Computed values

r²SCAN gives an In atom (bonded to 5 O at 2.03 to 2.22 Å) in InGaZnO4 (amorphous, quench rate = 3 K/ps) (quenched structure 2, no defects) (remark: such values missed their lab check, which had only other elements; a learned potential made the glass) a ¹¹⁵In quadrupolar coupling constant C_Q of -121 MHz and an electric field gradient asymmetry parameter of 0.10.

optB88-vdW//r2SCAN+rVV10 gives the reaction [C4H9O3P]H* + Ru(EtCp)2 → [C4H9O3P]Ru(EtCp)* + EtCpH (Ru(EtCp)2 = bis(ethylcyclopentadienyl)ruthenium) at a full inhibitor layer of butylphosphonic acid (bound by BuPO3H2 → PC4H10O3* + ½ H2; 5.4 per nm²) on bare (111) face of copper (lateral cell area: 1.48 nm²) (remark: not checked against measurements; from a constrained structure, not a true saddle) a TS energy relative to separated reactants of 6.03 eV and an activation energy Ea referenced to the adsorbed state of 6.84 eV.

RPBE//rev-vdW-DF2 predicts that COH_ads on ruthenium (0001) (remark: the same calculation in rev-vdW-DF2 missed its lab check) has an E_f [CH4(g)/H2O(g)/H2(g) reference] of 1.48 eV.

PBEsol on HSE06 geometries predicts that interstitial H next to interstitial H in h-boron nitride [P6_3/mmc, hexagonal] (at the measured lattice, charge -1, spin 1/2, about C2h symmetry, nucleus: N with 3 B at 1.43 to 1.50 Å, 2.14 Å from the atom with the most spin, mean of 2 alike) (remark: this charge is never the stable one) has a ¹⁴N isotropic hyperfine coupling constant of -0.92 MHz, a ¹⁴N anisotropic hyperfine constant b (A∥ = a + 2b) of 0.80 MHz, an e²Qq/h (¹⁴N) of -0.35 MHz and an integrated spin magnetization in the atom's Voronoi volume of 0.011 electrons.

ωB97M-V//ωB97X-D3(BJ) gives the gas-phase dissociation SiH2Et⁺ → SiHEt + H⁺ (remark: not checked against measurements) a fragmentation energy at 0 K of 9.28 eV.

CCSD(T)//PBE0-D3(BJ) predicts that the gas-phase reaction AlH2(NHtBu) → AlH2(NH2) + Me2C=CH2 (remark: not checked against measurements) has a ΔrH(298 K) of 58.2 kJ/mol.

LAK ΔSCF on r2SCAN geometries predicts that an O atom (neighbours Zn at 1.89 Å (which has 4 O), Zn at 1.91 Å (5 O), In at 2.10 Å (6 O); 3.59 Å from the defect) at an O vacancy holding one H (charge -1; as H on metal; the missing O was bonded to 3 In and 1 Zn; nearest metals In at 1.7 Å, In at 2.1 Å, In at 2.5 Å, In at 2.7 Å and Zn at 3.7 Å) in amorphous indium gallium zinc oxide with an atomic ratio of In:Ga:Zn = 3:1:2 (remark: not checked against measurements; a learned potential made the glass; it may ionize in a larger cell; metals trap two of the electrons, and in HSE06 such forms are almost never as stable as charge +1; without the cell's charged background, about 0.2 eV higher per unit of positive charge) has an O 1s binding energy relative to the average for oxygen in the defect-free film of -0.84 eV.

r2SCAN+rVV10 predicts that one H2 molecule in densified amorphous SiO2 (at one cell's lowest site, centred 2.7 Å from the nearest atom of the undisturbed glass, closest contact H to O 2.47 Å, at rest) (remark: the glass is a bond-switching model) has a net charge of the molecule from Bader analysis of 0.00 e, an intramolecular bond length of 0.745 Å, a largest single-atom displacement of the glass network of 0.02 Å and a strain energy of the glass network of 0.00 eV.

rev-vdW-DF2//r2SCAN+rVV10 predicts that InMe3 adsorbed on hydroxylated α-Al2O3(0001), with 15.3 bridging OH per nm² (coverage 0.73 × 10¹⁴ cm⁻², molecular state) (remark: not checked against measurements) has an adsorbate binding energy Eb (more negative = stronger binding) of -1.06 eV.

HSE06 ΔSCF on r2SCAN+rVV10 geometries gives an N atom (in FN; bonded to F, and to 2 Si of the surface) of reacted NF3 (split into FN (on Si) and 2 × F (on Si)) on Si(100)-(2×1), with one H on each dimer atom (coverage 0.85 per nm²) (remark: not checked against measurements; other products may be lower; less sure, as electrons probably drifted into a level that the hole pulls down) a N 1s core-level shift with respect to N bound to 3 F atoms in gaseous NF3 of -10.48 eV.

GGA-PBEsol predicts that cubic Laves phase ZrMo2 (remark: not checked against measurements) has a squared Drude plasma energy of 26.3 eV².

binary-encounter-Bethe (BEB) theory on Hartree-Fock orbitals with an ωB97M-V threshold gives gaseous InMe2(NEtMe) (name: (ethylmethylamido)dimethylindium) (remark: not checked against measurements) an electron-impact ionization rate constant (Maxwellian EEDF, Te = 2 eV) of 8.4e-16 m³/s, an electron-impact ionization rate constant (Maxwellian EEDF, Te = 3 eV) of 5.2e-15 m³/s, an electron-impact ionization rate constant (Maxwellian EEDF, Te = 5 eV) of 2.9e-14 m³/s and an electron-impact ionization rate constant (Maxwellian EEDF, Te = 10 eV) of 1.4e-13 m³/s.

r2SCAN+rVV10 predicts that S-substituted monoclinic ZrO2(-111) (6.8 O/nm² replaced, initially bare surface) (lateral cell area of 1.33 nm²) has a change in vacuum level on surface modification, aligned to the potential in the slab interior of 1.55 eV.

r2SCAN+rVV10//rev-vdW-DF2 gives dissociation of adsorbed SiClI2 into SiClI* and I* on Si-terminated C54 TiSi2(111) (remark: not checked against measurements) a ΔrE for separately adsorbed species of -0.20 eV.

rev-vdW-DF2//r2SCAN+rVV10 gives the etch step *Hf + *OH + HCl(g) + H2O(g) → *Hf-Cl + H2O(g) + H2O(g) (HCl turning OH into H2O, with H2O as the proton's relay) on hydroxylated monoclinic HfO2(-111), with 2.3 terminal OH, 2.3 bridging OH and 2.3 H2O per nm² (1.31 nm² cell) (remark: not checked against measurements) a total adsorption energy of both molecules before reaction, negative if bound of -1.21 eV, a net reaction energy including product desorption, relative to the separated reactants of -0.37 eV, a ΔE from separated reactants to adsorbed products, prior to desorption of -1.78 eV and a total desorption energy of both volatile products of 1.42 eV.

r2SCAN-D4/SMD//B3LYP-D4 predicts that the solution-phase reaction SiHF(SiH3)2 + H2O2 → H2O + SiF(OH)(SiH3)2 (solvent: water) (purely implicit solvation in pure water, undissociated molecules at 1 M) (remark: checked against only a few measurements) has a free energy of reaction ΔGr (T = 25 °C) of -428.9 kJ/mol.

r2SCAN+rVV10 gives the reaction SiH4(g) + Cl* → H* + SiH3Cl(g) (exchange with a surface group; the two bonds swap partners) at a surface Si atom on Cl-covered Si0.5Ge0.5(001)-2×1, strained to the lattice of Si (−2.0%) (2.36 nm² cell) (remark: not checked against measurements; one random arrangement of the alloy) a precursor-state adsorption energy before reaction (negative = bound) of -0.13 eV, an overall reaction energy, from separated reactants to separated products of -0.02 eV, an energy of the adsorbed products relative to the separated reactants, before desorption of -0.06 eV and an energy needed to release the adsorbed product into the gas phase of 0.04 eV.

ωB97M-V/SMD//B3LYP-D4 predicts that the transition state in the aqueous cleavage of the Si-O bond of Si(OSiH3)2(CH3)-OSiH3 (a cluster model of a low-k organosilicate) by H3PO4 with H3O⁺ (3 further explicit waters, etchant at 1 mol/L, its parts already together, direct path with no adduct; at this point: Si-O forms, Si-O breaks and 2 H transfers) has a Wiberg bond index of the Si–O bond to the leaving group of 0.47, an intrinsic atomic orbital (IAO) charge on the Si center of 1.76 e, an IAO charge on the leaving O of -0.92 e and a Wiberg bond index of the forming Si–O bond of 0.33.

ωB97M-V/SMD//B3LYP-D4 with no outer waters gives [Ge(C6H4O2)2(H2O)2] (solvent: water) (octahedral, singlet, ligand bound by 4 phenolic O; ligand, in any protonation state: catecholate) an IAO net charge q(Ge) of 1.69 e, a mean intrinsic atomic orbital charge per catecholate ligand of -1.08 e, a mean net charge per inner-sphere water molecule in the intrinsic atomic orbital basis of 0.24 e and an intrinsic atomic orbital (IAO) charge of the most positive hydrogen of 0.451 e.

optB88-vdW//rev-vdW-DF2 predicts that TiNBr adsorbed on N/Ti-terminated TiN(100) (remark: the same calculation in rev-vdW-DF2 missed its lab check) has an E_f (vs. Ti(s), HBr(g), NH3(g), H2(g)) of -2.09 eV.

GGA-PBEsol gives interstitial O in 4H-SiC [P63mc] (4H polytype, charge -2) a shortest O–Si interatomic distance of 1.78 Å, a radial force constant of the shortest O–Si pair of 7.3 eV/Å², a 2nd to 4th shortest O–Si interatomic distance of 1.80 Å, an O–Si stretching force constant for the 2nd to 4th nearest Si atoms of 5.3 eV/Å², an O–C distance to the 3 nearest C neighbors of 2.30 Å and a k_stretch(O–C) for the 3 nearest C atoms of 8.4 eV/Å².

scalar-relativistic Hartree-Fock predicts that an isolated pair of neutral He and Se atoms (lowest electronic state found, head-on collision, by centre-of-mass energy) (remark: not checked against measurements) has an internuclear separation at closest approach for E = 1000 eV of 0.2337 Å and an internuclear separation at closest approach for E = 3000 eV of 0.1336 Å.

LC-ωPBE-D3(BJ)/SMD//B3LYP-D4 predicts that HF attack on a Ti(OH)3-OTi(OH)3 cluster representing TiO2 with Ti–O bond rupture in aqueous medium (3 extra explicit H2O, [etchant] = 1 M, incoming ligand coordinates to the metal first) (remark: this method missed its lab check; in ωB97M-V/SMD it lies below a neighboring minimum, so is no barrier from that side; includes the metal's uptake of water; the metal may hold too few waters; forms with a further bridge, which can be much lower, were left out) has a Gibbs energy of activation for TS1 measured from the separated reactants (Ti-F formation and H transfer, 25 °C) of 19.0 kJ/mol.

r2SCAN-D4/SMD//B3LYP-D4 with no outer waters predicts that the aqueous-phase transformation of octahedral [SnCl3(OH)2(H2O)]⁻ (S = 0) into trigonal bipyramidal [SnCl3(OH)2]⁻ (S = 0) (reaction balanced with liquid water) (remark: not checked against measurements) has a ΔG° at 25 °C of 5.2 kJ/mol.

GGA-PBEsol predicts that the band of the scissor of NH2 bonded to Si (2 modes per cell) at the reacting site before the step N-H* + SiMe2(NMe2)2 → N-SiMe2(NMe2)* + HNMe2 on NH2/NH-terminated β-Si3N4(0001) (6.0 NH2 nm⁻², 6.0 NH nm⁻²) (lateral cell size 1.5 nm²) (remark: such values missed their lab check in r2SCAN+rVV10) has a harmonic vibrational frequency (intensity-weighted average) of 1442 1/cm.

rev-vdW-DF2 predicts that AlH(CH3) adsorbed on Al-terminated θ-CuAl2(001) precovered with 2.2 acac per nm² (1.83 nm² cell, acac: acetylacetonate) (remark: the surface itself rearranges; the layer has a lower arrangement that the search missed) has a total net Bader charge summed over the adsorbate atoms of 0.46 e, a ΔΦ (after minus before adsorption) of -0.25 eV and a largest harmonic frequency of the adsorbed species of 3012 1/cm.

r2SCAN+rVV10 gives one H2O molecule in Si2N2O in non-crystalline form (in the ring of 7 Si, 5 N and 2 O forming one cell's limiting constriction, whose centre lies 1.89 Å from the nearest atom of the undistorted network, shortest contact 1.29 Å for H···O) (remark: not checked against measurements; a learned potential made the glass; for the intact gas, which may also react with the glass) a permeation barrier (highest point on the lowest-barrier path through the glass, relative to the free gas) of 2.77 eV, a diffusion activation energy ED (maximum along the most favourable pathway through the glass, measured from the most stable site) of 3.53 eV and a zero-point energy (ZPE) correction to the energy barrier for permeation of 0.11 eV.

DD-PBE0 + transition-state theory with r2SCAN prefactors gives an O vacancy in amorphous In-Ga-Zn oxide (In:Ga:Zn = 4:2:3) (mean over samples) (remark: a learned potential made the glass; not checked against measurements) a log10 of the defect diffusion coefficient in cm²/s for charge state +2 at 100 °C of -20.2, a log10 of the defect diffusion coefficient in cm²/s for charge state +2 at 200 °C of -16.1, a log10 of the defect diffusion coefficient in cm²/s for charge state +2 at 300 °C of -13.5 and a log10 of the defect diffusion coefficient in cm²/s for charge state +2 at 400 °C of -11.6.

r2SCAN-D4//ωB97X-D3(BJ) predicts that the gas-phase dissociation AlMe2(OH2) → AlMe(OH2) + CH3 (remark: not checked against measurements) has a BDE at 0 K of 2.22 eV.

HSE06 on r2SCAN geometries gives an H atom (of a hydroxyl; nearest O at 1.013 and 1.62 Å; its O has Ga at 1.97 Å (which has 4 O), Zn at 2.00 Å (4 O), Zn at 2.08 Å (4 O)) at interstitial H (charge +1; as a hydroxyl; nearest metals Ga at 2.5 Å, Zn at 2.6 Å, Zn at 2.6 Å, Zn at 2.7 Å and Zn at 2.7 Å) in amorphous indium gallium zinc oxide with an atomic ratio of In:Ga:Zn = 1:3:2 (remark: such values missed their lab check, which had only other elements; a learned potential made the glass) a ²H quadrupolar coupling constant (C_Q) of 0.163 MHz and an electric field gradient asymmetry parameter of 0.04.